sodium silver bismuth bromide (NaAg2BiBr6) [No. 146] was studied in HSE, where its theoretical width of the largest electronic gap close to EF equals 3.467 eV and its theoretical highest occupied to lowest unoccupied eigenvalue gap equals 3.467 eV.